DFT results

amorphous In-Ga oxide (In:Ga = 1:2), O atom (bonded to 1 In and 2 Ga at 1.86 to 2.20 Å), defect-free, quenched sample 8 / HSE06 on r²SCAN geometries (remark: such values missed their lab check; a learned potential made the glass) / ¹⁷O quadrupole coupling constant (C_Q): 3.08 MHz
the reaction Ru(acac)3* → Ru(CH3C(O)CHC(CH2)O)(acac)2* + H* on Al/Ru-terminated RuAl(110), acac: acetylacetonate / optB88-vdW//rev-vdW-DF2 (remark: the same calculation in rev-vdW-DF2 missed its lab check; the barrier may be far too high, as the path may not begin at the reactant's lowest pose) / activation barrier relative to the adsorbed reactant: 0.45 eV / E_TS relative to the gas-phase reactant: -3.56 eV
HfSiO4 [I41/amd], B on Si's site next to N on O's site, in its lowest form at each charge / HSE (remark: the pair may not be bound; not checked against measurements) / (−/2−) CTL above the VBM: 3.55 eV / dε(-1/-2)/dP, referenced to the VBM: 14 meV/GPa / ∂(E_CBM − ε(-1/-2))/∂P: 11 meV/GPa
amorphous In-Ga-Zn oxide (In:Ga:Zn = 1:4:1), In atom (bonded to 5 O; 3.77 Å from the defect) at interstitial H (charge -1; as H on metal; nearest metals Ga at 1.6 Å, Ga at 1.6 Å, Ga at 2.5 Å, Ga at 3.1 Å and Ga at 3.3 Å) / LAK on r²SCAN geometries (remark: such values missed their lab check, which had only other elements; a learned potential made the glass; usually not the lowest form at this charge; includes a lasting rearrangement of the glass) / ¹¹⁵In nuclear quadrupole coupling constant (C_Q): -133 MHz
alpha-germanium, platinum at a substitutional site (PtGe), at the measured lattice, charge +1, spin 1/2, about C3v symmetry, nucleus: Ge with 4 Ge at 2.44 to 2.46 Å, 4.05 Å from the atom with the most spin, mean of 3 alike / DD-PBE0 on HSE06 geometries (remark: sensitive to the k-mesh; rough, as it's sensitive to the k-mesh; the isotropic part lacks core polarization) / ⁷³Ge Fermi contact hyperfine interaction: -21.1 MHz / anisotropic ⁷³Ge hyperfine coupling constant b (A∥ = a + 2b): -1.72 MHz
Al(CH3)2* + ZrBr4* → Al(CH3)2Br* + ZrBr3* over Al-terminated ZrAl3(110) in the D0_23 structure / harmonic transition-state theory on optB88-vdW//rev-vdW-DF2 (remark: the same calculation in rev-vdW-DF2 missed its lab check on barriers) / log10 k_fwd (s⁻¹ per site, unit coverages) at 200 °C: 5.9 / log10 k_fwd (s⁻¹ per site, unit coverages) at 300 °C: 7.0 / log10 k_fwd (s⁻¹ per site, unit coverages) at 400 °C: 7.8 / log10(k_rev/s⁻¹) at 300 °C, per site at unit coverages: 9.7
3C-carborundum [F-43m, #216], cobalt dopant on a silicon site (CoSi), 3C polytype, charge -2, spin 3/2, about Td symmetry, nucleus: Co with 4 C at 2.02 Å, part of the defect and with the most spin / r²SCAN on HSE06 geometries / ∫(ρ↑ − ρ↓) dV over the atom's Voronoi cell: 2.150 electrons
1T-HfS2 [P-3m1], Bi on S's site / DD-RSH-CAM / d_min(Bi–S), q = +5: 2.58 Å / distance of the Bi atom from the lattice site, charge +5: 2.40 Å / d_min(Bi–S), q = +4: 2.66 Å / distance of the Bi atom from the lattice site, charge +4: 2.12 Å / d_min(Bi–S), q = +3: 2.71 Å / distance of the Bi atom from the lattice site, charge +3: 1.84 Å
decomposition of SiI2N(C(CH3)(NCH(CH3)2))(CH(CH3)2)* into SiIN(C(CH3)(NCH(CH3)2))(CH(CH3)2)* and I* on the Ni/Si termination of NiSi(010) (b < a < c axis convention) / harmonic transition-state theory on rev-vdW-DF2 (remark: this method missed its lab check on barriers) / log10 k_fwd (s⁻¹) at 200 °C: 12.5 / log10 k_fwd (s⁻¹) at 300 °C: 12.6 / log10 k_fwd (s⁻¹) at 400 °C: 12.7 / log10(k_rev/s⁻¹) at 300 °C, per site at unit coverages: 5.2
quartz (silicon(IV) oxide) [P3_221, #154], phosphorus-phosphorus pair (PSi–PSi), net spin 0 μB at charge +2 and 1 μB at charge +1 / HSE (remark: one charge is never the lowest (negative U); the pair isn't bound at some charges; one vibration describes it poorly; such barriers missed their lab check, and real ones can be far lower) / ΔE_b for hole capture, q = +1 (classical, from potential energy curves along the configuration coordinate): 0.12 eV
rutile titanium(IV) oxide, zinc dopant on a titanium site (ZnTi), charge -1, spin 1/2, about Cs symmetry, nucleus: O with 3 Ti at 1.93 to 1.98 Å, 2.68 Å from the atom with the most spin, mean of 2 alike / HSE (remark: this charge is never the stable one) / l = 1 component of the spin population in the atom's PAW sphere: 0.019 electrons
cubic diindium trioxide, rhodium dopant on an indium site (RhIn), on the In site with 6 O neighbours at a mean 2.18 Å, net spin 2 μB at charge +2 and 1 μB at charge +1 / HSE (remark: such values missed their lab check) / E_rel (q = +2, from the q = +1 geometry): 0.68 eV / Huang–Rhys factor for lattice relaxation after the charge-state change +1 → +2, evaluated in charge state +2: 16 / effective vibrational energy ħΩ of the charge +2 state along the +2/+1 configuration coordinate: 34 meV / E_rel (q = +1, from the q = +2 geometry): 0.84 eV / Huang–Rhys factor for lattice relaxation after the charge-state change +2 → +1, evaluated in charge state +1: 20 / effective vibrational energy ħΩ of the charge +1 state along the +2/+1 configuration coordinate: 36 meV
h-BN [P63/mmc], Be on B's site next to N on B's site, at the measured lattice, charge 0, spin 1/2, about Cs symmetry, nucleus: N with 1 N at 1.34 Å, 1 B at 1.45 Å and 1 Be at 1.59 Å, 1.34 Å from the atom with the most spin / HSE / l = 1 component of the spin population in the atom's PAW sphere: 0.105 electrons
reaction Co(CH3N(CH2)CH2CH2N(CH3)CH3)* → Co* + CH3N(CH2)CH2CH2N(CH3)CH3* on Al/Co-terminated CoAl(110) precovered with 4.4 AlCl per nm², 0.91 nm² cell / harmonic transition-state theory on optB88-vdW//rev-vdW-DF2 (remark: the same calculation in rev-vdW-DF2 missed its lab check on clean surfaces' barriers; a lower path may have been missed; DFT didn't follow the whole path) / log10 k_fwd (s⁻¹) at 200 °C: -1.6 / log10 k_fwd (s⁻¹) at 300 °C: 0.9 / log10 k_fwd (s⁻¹) at 400 °C: 2.7 / log10(k_rev/s⁻¹) at 300 °C, per site at unit coverages: 2.9
hexagonal elemental ruthenium [P6_3/mmc, #194], C-H pair (interstitial C and interstitial H), 96-site supercell, 3.49 Å apart, sharing 1 host neighbour, C beside 6 Ru, H beside 6 Ru / r²SCAN (remark: not checked against measurements) / binding energy of the complex (positive if association is favoured): -0.039 eV
intermediate of the gas-phase ligand exchange PtH2(MeCp)(CH3) + AlH3 → PtH3(MeCp) + AlH2(CH3), singlet, with both the old and the new bonds / ωB97X-D3(BJ) / Al–C distance (bond formed in the reaction): 2.09 Å / Mayer bond order for the aluminum–carbon bond established in the course of the reaction: 0.71
bare monoclinic-phase HfO2 (001) substrate, C atom (bonded to 2 H and C, and to O of the surface) of intact adsorbed C2H4, coverage 0.95 per nm² / r²SCAN ΔSCF on r²SCAN+rVV10 geometries (remark: not checked against measurements; the surface is metastable, as it has a lower form; a bond of the surface opens) / chemical shift ΔE_b of the carbon 1s binding energy relative to carbon bonded to 2 hydrogen atoms and to carbon in C2H4 vapour: 0.59 eV / ΔBE_initial-state(C 1s) vs. C bonded to 2 H and C in C2H4(g): 2.03 eV / relaxation contribution to the C 1s chemical shift, referenced to carbon bonded to 2 H and one C in the free C2H4 molecule: -1.44 eV
H-terminated Si(111) (one H per surface Si atom), etch step (*Si)3Si• + XeF2(g) → (*Si)3SiF + XeF(g) (the dangling bond taking F from XeF2), 1.15 nm² cell / rev-vdW-DF2//r²SCAN+rVV10 (remark: not checked against measurements; other bonds change too) / relative energy of the separated products (separated reactants = 0): -2.98 eV / desorption energy E_des of the volatile product: 2.61 eV
fluorosilicate glass (SiOF) with 7% F (modelled as Si36F8O68), reaction Si-F + H2S → Si-SH + HF of one molecule with one Si-F bond, at one 1.58 Å bond picked as typical, with the attacked Si bonded to F at 1.58, O at 1.61, O at 1.61 and O at 1.61 Å, and the leaving F to 1 Si / PBE0-D3(BJ) on r²SCAN+rVV10 geometries (remark: the glass is a bond-switching model) / calculated E_LUMO − E_HOMO at Γ for the starting cell without the molecule: 8.41 eV / calculated supercell band gap at Γ with the unreacted molecule nearby: 6.23 eV / calculated Γ-point band gap of the cell at the transition state: 8.07 eV / calculated cell bandgap at the Γ point after the reaction: 6.62 eV
Mg+Ge co-substituted rocksalt GaN (cation-site fractions: 16.7% Mg, 16.7% Ge), stress-free, one quasi-random Ga32Mg8Ge8N48 cell / GGA-PBEsol (remark: the same calculation in r2SCAN+rVV10 missed its lab check) / energy relative to the wurtzite phase: 615.4 meV per formula unit
bare, unpassivated (10-10) AlN, Cl atom (bonded to Al of the surface) of reacted Cl2 (split into Cl (on Al) and Cl (on N)), coverage 1.08 per nm² / PBEsol ΔSCF on r²SCAN+rVV10 geometries (remark: its lab check passed, but had no case like this; other products may be lower) / Cl 2p3/2 core ionization energy (relative to the vacuum level of the surface with no adsorbate, calibrated using one experimental peak): 203.54 eV
aqueous reaction of H3PO4 plus H3O⁺ with B(OH)2-OSi(OH)3 (a cluster representing borosilicate glass) that breaks the B-O bond, 3 further explicit waters, etchant at 1 mol/L, its parts already together, associative path / ωB97M-V/SMD//B3LYP-D4 (remark: this method missed its lab check; in ωB97M-V/SMD it lies below a neighboring minimum, so is no barrier from that side) / Gibbs free energy of the second transition state (H transfer) relative to the separated reactants at 25 °C: 61.0 kJ mol⁻¹ / ΔG‡ for B-O bond cleavage via TS3 measured from the separated reactants at 25 °C: 59.9 kJ mol⁻¹
polar orthorhombic (Pca21) ZrO2 with Sc on 12.5% of the cation sites and Mo on 6.25% of the cation sites, stress-free, one quasi-random Zr26Sc4Mo2O64 cell, single domain, axis 1 the long one and 3 along the polarization as counted from fluorite / r²SCAN (remark: not checked against measurements; uncertain, as one strain is very soft) / piezoelectric strain coefficient d33: -3.2 pm/V / piezoelectric strain coefficient d31: -10.2 pm/V / piezoelectric strain coefficient d32: -3.7 pm/V / piezoelectric strain coefficient d15: -8.5 pm/V / piezoelectric strain coefficient d24: 7.3 pm/V
bare GaN(10-10), ordered monolayer of the thiol C4H10S (R-SH → RS* + H*, R = butyl, H* on a surface anion), 3.04 molecules per nm², 1 per cell / optB88-vdW on rev-vdW-DF2 geometries (remark: not checked against measurements) / ΔE_rxn per molecule (vs uncoated surface + gas, negative if favourable): -3.19 eV